First-principles data

According to r2SCAN with semicore states, a Ga atom (bonded to 4 O at 1.80 to 1.94 Å) in InGaZnO$_4$ (amorphous, low density, 5.53 g/cm³) (quenched, defect-free, sample ID 2) (remark: such values missed their lab check; a learned potential made the glass; the sign means little, as η is near 1) has a quadrupole coupling C_Q of ⁷¹Ga of -23.2 MHz.